[optB88-vdW//rev-vdW-DF2] reaction Ru(CH2CHCHCH2)(PhEt)* → Ru(CH2CHCHCH)(PhEt)* + H* on Ru(10-11), PhEt: ethylbenzene (remark: this method puts whole depositions too far uphill): reaction energy at infinite separation of the adsorbed species = -0.01 eV
[rev-vdW-DF2] reaction MoH(EtCp)* → MoH* + (EtCp)* on Mo(110) (remark: this method puts whole depositions too far uphill): reaction energy at infinite separation of the adsorbed species = 0.21 eV
[ωB97M-V//r2SCAN+rVV10] amorphous SiO₂ with 4.1×10¹⁴ OH/cm², reaction [C4H7O2]* + MoO2Cl2 → Cl* + [C4H7O2]MoO2Cl at a full inhibitor layer of butanoic acid (bound by nPrCOOH + OH* → C4H7O2* + H2O; 3.4 per nm²), less one molecule per cell,, 1.45 nm² supercell (remark: not checked against measurements; one patch of a glass that a learned potential made; the separated products may be too high; the slab has a lower form): reaction energy from the separated reactants to the separated products = 0.78 eV
[r2SCAN+rVV10] H-terminated Si(001)-(2×1) under −3.0% in-plane strain, reaction H* + H* → H2(g) (recombinative desorption; both atoms leave one Si atom) with both atoms from the first of two neighbouring top atoms that aren't dimerised (SiH-H and SiH-H), 2.22 nm² surface cell (remark: not checked against measurements): energy of reaction to the separated products = 1.63 eV, reaction energy, final state = products on the surface before desorption = 1.59 eV, energy of desorption of the gaseous product = 0.04 eV